DFT results

LuV2 (P6/mmm)
functional: r²SCAN
elastic Debye temperature: 301.6 K

MoWCoNi2Si4 (C2, monoclinic), at 8 GPa
functional: r²SCAN
longest distance from Co to its first shell of neighbours: 2.514 Å
change in volume: -3.732 %